Formula	Space group	System	Theory	Remark	Spin density integrated over the atom's Voronoi cell [electrons]
diamond cubic silicon	Fd-3m	point defect Fe_Si, charge +1, spin 3/2, about Cs symmetry, nucleus: Si with 4 Si at 2.32 to 2.36 Å, 3.95 Å from the atom with the most spin, mean of 2 alike	PBEsol on HSE06 geometries	not fully relaxed; another electronic state than HSE06's; may be spin-contaminated; not a gapped ground state in this method; sensitive to the k-mesh	0.028
4H-SiC	P63mc	vacancy of Si next to interstitial O, 4H polytype, charge -1, spin 1/2, on the hexagonal site of Si, about Cs symmetry, nucleus: Si with 4 C at 1.87 to 1.90 Å, 4.56 Å from the atom with the most spin, mean of 2 alike	PBEsol on HSE06 geometries	-	0.008